Computed values

According to DD-r2SCANH, P substituting for Se (site 2 of 6) in In3AlSe6 (space group Cm) (1 in 18) has a calculated widest DOS gap near the Fermi level EF of 1.075 eV, a calculated HOMO-LUMO gap of 1.075 eV, a net magnetic moment of the simulation cell (spin only) of 1 Bohr magnetons and a highest spin moment of any atom of 0.363 Bohr magnetons. At the r2SCAN+D3(BJ) level, a Rb dopant on a Sr site (Rb_Sr) in ordered Sr0.25Ca0.75O (space group Pm-3m, no. 221) (1/8 substitution) shows a net magnetic moment of the simulation cell (spin only) of 1 Bohr magnetons and a highest spin moment of any atom of 0.160 Bohr magnetons. At the DFT (LDA) level, the (110) facet of Ag2Sn3Se8 (space group C2/m, no. 12) (film 13.0 angstroms in thickness) shows an EA of 4.98 eV. At the DFT (r2SCAN) level, the (100) facet of Ba2Sr6Ca (space group C2/m, no. 12) (film 6.2 angstroms in thickness) shows an average nearest-neighbor distance of 4.163 Å, a slab thickness d between the centres of the outermost atoms of 4.394 Å and a shortest interatomic contact of 4.017 Å. At the BEEF-vdW level, a (100) slab of Ag8Cu (slab thickness ca. 9 Å, Miller indices {731} referred to the underlying cubic lattice) shows an electronic DOS in a window of about ±0.2 eV centered on the Fermi energy of 0.265 states/eV per atom. At the DFT-PBEsol level, Hf2Nb2CN3 (space group P4/mmm) shows an electronic DOS in a window of about ±0.4 eV centered on the Fermi energy of 0.402 states/eV per atom. At the PET-OMat-S (machine-learned potential) level, the (010) facet of Fe5As (space group Cmmm, no. 65) (film 17.8 angstroms in thickness) shows a surface formation energy of 2.73 J/m². According to DFT-PBEsol, a neutral As vacancy defect (v_As) (next to 2 Ga and 2 In) in InGa3NAs3 (space group Pm, no. 6) (32 atoms per supercell) has an electronic DOS in a window of about ±0.4 eV centered on the Fermi energy of 0.157 states/eV per atom.